First-principles data

Crystal & Space group & Case & Theory & Result \\
\hline
GaN & P63mc & Sc on Ga's site at the threading mixed (a+c) dislocation, Burgers vector 1/3⟨11-23⟩, line along [0001], glide plane (1-100), lowest core structure found, one defect per 10.4 Å of line & r²SCAN & shortest interatomic distance from Sc in the bulk crystal (charge state 0) 2.06 Å; Löwdin atomic charge on Sc in the bulk (q = 0) 1.21 e; relaxation volume Ω_rel in the bulk for charge state 0 5.7 Å^3 \\
Zr & P63/mmc & Sc on Zr's site at the prismatic ⟨a⟩ edge dislocation, Burgers vector 1/3⟨11-20⟩, line along [0001], glide plane (1-100), one defect per 10.2 Å of line & GGA-PBEsol & nearest-neighbor distance of Sc in the bulk 3.15 Å; Löwdin charge of Sc in the bulk 0.37 e \\